According to DFT (r2SCAN), an O atom (bonded to 1 In and 2 Zn; 3.59 Å from the defect) at interstitial H (charge -1; as H on metal; nearest metals Zn at 1.6 Å, In at 1.9 Å, Zn at 2.7 Å, Zn at 2.8 Å and Zn at 2.8 Å) in a-In-Zn-O (cation ratio In:Zn = 1:2) (remark: such values missed their lab check; a learned potential made the glass; the structure isn't a minimum in HSE06; usually not the lowest form at this charge; the sign means little, as η is near 1) has an oxygen-17 quadrupolar coupling C_Q of -1.86 MHz and a quadrupolar asymmetry parameter η_Q of 0.96.
At the TASK on r2SCAN geometries level, Se-doped InP (F-43m, 7.3×10²⁰ cm⁻³, 3.7% of P sites substituted) (non-SOC calculation, ordered array of charge-neutral dopants, undoped r2SCAN+rVV10 cell parameters) (remark: not checked against measurements) shows a VBM shift upon doping, with host-core alignment of -0.064 eV, a spectral weight P_Km(k) of the valence band edge state of 98 %, a Se-projected weight of the valence-band edge of 1.5 %, a CBM energy of the doped crystal relative to the pristine CBM, after alignment at the host cores of -0.125 eV, a Bloch spectral weight of the CB edge of 94 % and a selenium character of the conduction band edge of 3.0 %.
According to rev-vdW-DF2, the surface reaction chain-C6(ads) → CCCC(ads) + C2(ads) on the (111) surface of Al₃Sc terminated by Al and Sc (chain-C6: a chain of bare carbon atoms) has a breaking C–C bond length in the transition state of 2.04 Å, a ν‡ (magnitude of the imaginary frequency, fixed slab) of 298 cm^-1 and a ΔZPE‡ (forward) of -0.06 eV.
According to r2SCAN ΔSCF on r2SCAN+rVV10 geometries, an O atom (bonded to H and C, and to Hf of the surface; donating an H bond to O) of intact adsorbed MeOH on amorphous HfO₂ with 6.7 OH groups/nm² (areal coverage of 0.84 per square nanometer) (remark: its lab check passed, but had no case like this; one small patch, and a learned potential made the glass) has an O 1s BE (vs. E_vac of the adsorbate-free surface, one-point calibration to experiment) of 537.68 eV, an O 1s binding energy shift relative to the substrate peak of 3.33 eV, an initial-state contribution to the substrate-referenced oxygen 1s binding-energy shift of 1.78 eV and a ΔBE_final(O 1s) vs. substrate peak of 1.55 eV.
At the r2SCAN+rVV10 level, a surface W atom (bonded to 10 W, and to 2 C of the adsorbate; level with the adsorbate-free surface's top heavy atom; one of 2 alike) beside intact adsorbed 3-hexyne on adsorbate-free W (110) facet (areal coverage of 0.88 per square nanometer) shows a smallest bonded W–W distance of 2.72 Å, a largest bond length d(W–W) of 3.23 Å, a d_min(W_surf–C_ads) of 2.31 Å and a longest W–C bond length to the adsorbate of 2.32 Å.
According to harmonic transition-state theory on rev-vdW-DF2, the reaction Al(CH3)2I* → Al(CH3)2* + I* on Mo(111) (remark: this method missed its lab check on barriers) has a log10(k_f/s⁻¹) at 200 °C of 11.2, a log10(k_f/s⁻¹) at 300 °C of 11.4, a log10(k_f/s⁻¹) at 400 °C of 11.5, a log10 of the reverse rate coefficient in s⁻¹ per surface site at 300 °C, for unit coverages of the reacting species of 7.0 and a log10 of the probability of reaction per surface impingement from the gas at 300 °C of 0.0.
At the DFT (r2SCAN) level, iron at the silicon position (Fe_Si) in 4H-silicon carbide (2b site, CN = 4 (C), d_avg = 1.89 Å) (remark: this charge state isn't settled) shows a Bader charge of the Fe atom in charge state +1 of 1.04 e and a Bader charge of the Fe atom in charge state 0 of 0.99 e.
At the hybrid DFT (HSE06) level, interstitial H near SiO₂ on Si-strained Si₀.₇₅Ge₀.₂₅(110) (0.1 Å into the Si0.75Ge0.25 from interface 2, bonded to 1 O at charge +1, bonded to 1 Si at charge -1) (remark: one site in one model; this method missed its lab check) shows an isotropic HFCC (29Si) of the atom with the largest spin population, charge state 0 of -266.2 MHz.
At the r2SCAN+rVV10 level, the etch step (*Ge)2(*GeH)SiH + HCl(g) → (*Ge)2SiHCl + *GeH2 (HCl breaking the Si-Ge dimer bond) on Si₀.₅Ge₀.₅(100)-(2×1), with one H on each dimer atom (initial bond lengths at one Si site: Si–H 1.49 Å, Si–Ge 2.38, 2.39, 2.44 Å, cell area 1.22 nm²) (remark: one random arrangement of the alloy) shows a silicon-chlorine distance in the transition-state geometry, for the bond that forms of 3.11 Å, a germanium-hydrogen distance in the transition-state geometry, for the bond that forms of 1.80 Å, a Cl-H separation at the saddle point (bond broken in the reaction) of 1.93 Å, a Si-Ge separation at the saddle point (bond broken in the reaction) of 2.99 Å and an ω_imag at the TS, lower bound on its absolute value of 619 cm^-1.
According to HSE06 on r2SCAN geometries, a Ga atom (with a share of the trapped electrons; neighbours O at 1.88, 1.92 and 1.94 Å; nearest metal Ga at 2.41 Å; 3.23 Å from the defect) at interstitial H (charge -1; as a hydroxyl; nearest metals Ga at 2.3 Å, Ga at 2.4 Å, Ga at 2.4 Å, Ga at 2.9 Å and Ga at 3.0 Å) in a-Ga-Zn-O (cation ratio Ga:Zn = 5:1) (remark: such values missed their lab check; a learned potential made the glass; metals trap two of the electrons, and in HSE06 such forms are almost never as stable as charge +1; the sign means little, as η is near 1) has a C_Q (e²qQ/h) of ⁷¹Ga of 34.8 MHz and a quadrupolar asymmetry parameter η_Q of 0.96.
At the r2SCAN+rVV10 level, a free-standing (001) film of 6 cation layers cut from polar orthorhombic (Pca21) HfO2 (polar axis c, 1×2 cell, with 2 × (OH⁻ added on the positive face and H⁺ added on the negative face), doped with 1 Ba for Hf and 1 O vacancy per 52 Å² cell, dopants in the outermost cation layer at the polarization's positive face) (remark: not checked against measurements; sensitive to the arrangement of H) shows a Δ[E_vac(+P face) − E_vac(−P face)] on doping of 0.22 eV.
According to ωB97M-V//ωB97X-D3(BJ), the vapor-phase conversion of ReF₆ and Al(CH₃)₃ into Re(CH₃)F₅ and Al(CH₃)₂F by exchange of ligands (remark: not checked against measurements; strong spin-orbit coupling is left out) has a reaction enthalpy ΔH_r (298 K) of -109.0 kJ/mol, a ΔG_r at 1 bar and 100 °C of -116.9 kJ/mol, a ΔG_r at 1 bar and 200 °C of -118.9 kJ/mol, a ΔG_r at 1 bar and 300 °C of -120.9 kJ/mol and a ΔG_r at 1 bar and 400 °C of -122.8 kJ/mol.
According to r2SCAN+rVV10, anatase TiO₂ (101) (bulk I41/amd, free-standing slab, 4 cation layers) (double-sided adsorption, 4 HF per side per (2×1) cell of 39 Å²) (remark: not checked against measurements; some molecules are loosely bound and turn easily; sensitive to the arrangement of H) has a relative change in interlayer spacing from the bulk value for cation layers 1 and 2 (layer 1 at the face with the higher vacuum level) of 0.3 %, a relative change in interlayer spacing from the bulk value for cation layers 2 and 3 (layer 1 at the face with the higher vacuum level) of 0.2 % and a relative change in interlayer spacing from the bulk value for cation layers 3 and 4 (layer 1 at the face with the higher vacuum level) of 0.3 %.
According to HSE06 ΔSCF on r2SCAN+rVV10 geometries, an O atom (in a molecule with no bond to the surface; bonded to C; accepting 2 H bonds from O) of intact adsorbed acetic acid on α-Al₂O₃ (0001) (hydroxylated, bridging OH: 15.3 nm⁻²) (areal coverage of 0.73 per square nanometer) (remark: not checked against measurements) has an O 1s core-electron binding energy shift (ΔCEBE) relative to O bound to C in an isolated AcOH molecule of -1.59 eV.
At the rev-vdW-DF2//r2SCAN+rVV10 level, the reaction O(surface) + F2(g) → 2 F(surface) + 1/2 O2(g) on fluorinated MgO(111), with 13.1 bridging F per nm², after replacing 1.1 O per nm² by 2 F each (0.92 nm² cell) (remark: not checked against measurements; a rebuilt layer, which a real surface needn't reach) shows an integral reaction energy at this coverage, averaged from zero coverage of -3.24 eV.
At the vdW-DF2 level, (benzene)(1,3-cyclohexadiene)ruthenium adsorbed on bare RuO2(110) (undissociated, 0.85 molecules/nm²) (remark: the same calculation in r2SCAN+rVV10 missed its lab check; partly dissociated, with a bond stretched by over 18%; at best metastable, as a reacted form is lower in r2SCAN+rVV10) shows an adsorption energy E_ads (negative = exothermic) of -1.99 eV.
According to r2SCAN+rVV10//rev-vdW-DF2, the reaction Ti(N(CH3)2)2CpN* → Ti(N(CH3)2)2(Cp)* + N* on N/Ti-terminated TiN(100) (remark: this method puts whole depositions too far uphill) has a reaction energy with each species adsorbed separately of 1.68 eV.
At the a collision-limit estimate on CCSD(T)//PBE0-D3(BJ) level, the gas-phase reaction AlH2Br → AlHBr + H (remark: not checked against measurements) shows a log10 of an upper bound on the high-pressure rate constant in s⁻¹ at 200 °C of -21.8, a log10 of an upper bound on the high-pressure rate constant in s⁻¹ at 300 °C of -15.0 and a log10 of an upper bound on the high-pressure rate constant in s⁻¹ at 400 °C of -10.3.
At the HSE06 ΔSCF on r2SCAN+rVV10 geometries level, a C atom (in C7H12NOZr; bonded to 3 H and N; one of 2 alike) of the adsorbed product of the step O-Zr(C5H5)(NMe2)2* + H2O → O-Zr(C5H5)(NMe2)(OH)* + HNMe2 (earlier: ZrCp(NMe2)3 binds at O-H and loses NMe2 as HNMe2) on hydroxylated α-cristobalite SiO₂(101) (single silanols, 4.9 OH/nm²) (areal coverage of 0.61 per square nanometer) (remark: not checked against measurements; the product may have lower forms) shows a C 1s XPS peak shift on the binding-energy scale, referenced to the C site bonded to 3 H and N in the gas-phase ZrCp(NMe2)3 precursor of 0.21 eV.
At the PBEsol on r2SCAN geometries level, Pd_i in amorphous Ta₂N (geometry-optimized from the largest cavities, site average) (remark: not checked against measurements; a learned potential made the glass; the glass settled further at some sites) shows a solution energy relative to bulk Pd of -0.67 eV.
At the PBE0-D3(BJ)//ωB97X-D3(BJ) level, the gas-phase dissociative ionization e⁻ + WFCl4 → WCl4 + F⁺ + 2 e⁻ (remark: not checked against measurements) shows a thermodynamic threshold energy at 0 K of 21.66 eV.
At the DFT (r2SCAN) level, an O atom (bonded to 1 In and 3 Zn; 3.21 Å from the defect) at an O vacancy (charge 0; the missing O was bonded to 4 Zn; nearest metals Zn at 1.4 Å, Zn at 1.7 Å, Zn at 2.1 Å, Zn at 2.5 Å and Zn at 3.6 Å) in amorphous In-Zn oxide (In:Zn = 1:5) (remark: not checked against measurements; a learned potential made the glass; with the core hole its sign may differ) shows an initial-state O 1s core-level shift (CLS) from the mean O binding energy in the defect-free film of 0.62 eV and an O 1s binding energy shift without final-state effects, relative to the same atom in the absence of the defect of 0.28 eV.
According to DFT (r2SCAN), La,Gd-codoped polar orthorhombic (Pca2_1) HfO₂ with La on 6.25% and Gd on 6.25% of the cation sites and compensating vacancies on 3.12% of the O sites (fully relaxed, single Hf₂₈La₂Gd₂O₆₂ SQS) has an average clamped static dielectric constant of 23.6, a static k value along the long a-axis at fixed strain of 20.3, an ε_22(0), electronic plus ionic, at fixed strain of 24.4 and a static dielectric tensor component ε_33 at fixed strain, with 3 along the polar axis c of 26.3.
At the B2GP-PLYP-D3(BJ)//ωB97X-D3(BJ) level, gas-phase negative ion formation via e⁻ + GaF(OH) → Ga(OH) + F⁻ (remark: not checked against measurements) shows a thermodynamic threshold energy at 0 K of -0.15 eV.
At the PBEsol on r2SCAN geometries level, the model's 12 O atoms bonded to two Hf and one Ti in the monoclinic HfO2(001) in a stack of (001)-oriented monoclinic HfO₂ between (001)-oriented Ti₃AlC electrodes (remark: atoms' shifts narrowly missed their lab check; one small model of the interface; the stack's own moments are left out; the shift's zero is unsure by a few tenths of an eV) shows an average initial-state O 1s core-level shift relative to the mean binding energy 3–5.5 Å from the metal in monoclinic HfO₂(001) of -0.18 eV, a lowest initial-state ΔE_B(O 1s) w.r.t. the mean E_B of sites 3–5.5 Å from the metal in monoclinic HfO₂(001) of -0.40 eV and a highest O 1s binding energy shift excluding final-state effects, measured from the average line 3 to 5.5 Å away from the metal in monoclinic HfO₂(001) of 0.13 eV.
At the rev-vdW-DF2 level, the reaction Ru(EtCp)(dmpd)* + H* → Ru(dmpd)* + EtCpH* on Ru(10-15) (EtCpH: 1-ethylcyclopentadiene, dmpd: 2,4-dimethylpentadienyl) (remark: this method missed its lab check; the path may rise further; the barrier may be far too high, as the path may not begin at the reactant's lowest pose; only an estimate, as no saddle converged) shows an activation energy relative to the separately adsorbed reactants of 1.82 eV.
At the hybrid DFT (HSE06) level, tetragonal (P42/nmc) ZrO2 with La on 6.25% of the cation sites, Ce on 3.12% of the cation sites and compensating vacancies on 1.56% of the O sites (stress-free, one quasi-random Zr29La2CeO63 cell) (remark: not checked against measurements; the tetragonal cell is distorted, and is tetragonal only on average) shows a calculated E_gap (counting any defect levels) of 4.13 eV.
At the rev-vdW-DF2//r2SCAN+rVV10 level, the reaction 2 N(surface) + 3/2 O2(g) → 3 O(surface) + N2(g) on originally pristine, bare β-phase Si₃N₄(101̄0) surface with 3 O in place of 2 N at each of 6.0 locations per square nanometer (cell area 1.32 nm²) (remark: not checked against measurements; the slab may be too thin) shows an integral reaction energy at this coverage, averaged from zero coverage of -10.65 eV.
At the a mean-field microkinetic model on r2SCAN+rVV10//rev-vdW-DF2 (worse than guessing on published processes) level, thermal ALD of Mo3Si on Si-terminated Mo3Si(110) from MoBr4, then SiH3N(CH3)2 (doses: 10 Pa for 2 s then 100 Pa for 10 s, with 5 s purges) (remark: this model missed its lab check; growth from the precursor alone may be false; some by-products' volatility is assumed; saturation is unsure, as dense layers rebuild the surface; self-limited growth, off the film's composition, with solid C favoured) shows a net growth per cycle (GPC) of Mo at 100 °C of 0.57 atoms/nm², a net growth per cycle (GPC) of Si at 100 °C of 1.1 atoms/nm², a net growth per cycle (GPC) of Mo at 200 °C of 4.9 atoms/nm², a net growth per cycle (GPC) of Si at 200 °C of 9.7 atoms/nm², a net growth per cycle (GPC) of Mo at 300 °C of 12 atoms/nm² and a net growth per cycle (GPC) of Si at 300 °C of 24 atoms/nm².
At the HSE06 on r2SCAN+rVV10 geometries level, substitutional gadolinium at the Hf site in the 180° polarization domain wall lying on (010) in Pca2_1 Hf₀.₅Zr₀.₅O₂ (for a defect in the -1 charge state at (0, 0, 0) of the nonpolar parent cell, one per 53 Å² of wall, cation layers alternating along c, tetragonal distortion inverted, polar layers in registry, Pbca-like wall advancing as O moves through the cation plane) (remark: not checked against measurements; uncorrected for its images' field, which can attract the wall) shows a domain-wall step barrier through the defect, easier direction of 0.947 eV, an energy barrier for the DW to step through the point defect, hard direction of motion of 0.986 eV, an overall activation energy for the domain wall to cross the defect, easier direction of 0.947 eV and an E_a for domain-wall motion past the defect (overall, hard direction) of 0.986 eV.
According to r2SCAN ΔSCF on r2SCAN+rVV10 geometries, an N atom (in AlClH2N; bonded to 2 H and Al; accepting 2 H bonds from N, donating an H bond to N) of the adsorbed product of the step N-AlMeCl* + NH3 → N-AlCl(NH2)* + CH4 (earlier: AlMe2Cl monomer binds at N-H and loses Me as CH4) on AlN (101̄0) face with all top aluminum sites singly occupied by NH₂ and all top nitrogen sites singly occupied by hydrogen (areal coverage of 1.08 per square nanometer) (remark: not checked against measurements; the product may have lower forms) has a XPS chemical shift of N 1s vs. N bonded to 3 H in NH₃(g) of -3.67 eV, a N 1s initial-state shift vs. N bound to 3 H in NH₃(g) of -1.16 eV and a final-state relaxation contribution to the N 1s chemical shift from nitrogen bonded to 3 hydrogen atoms in the free NH₃ molecule of -2.51 eV.
According to PBEsol on r2SCAN geometries, vacancy-assisted silver migration in titanium monocarbide (Fm3̄m) (substituting for Ti, as a complex with a vacant Ti site) (remark: the same calculation in r2SCAN missed its lab check; a lower path may be missing) has a diffusion activation energy at constant vacancy concentration of 3.59 eV.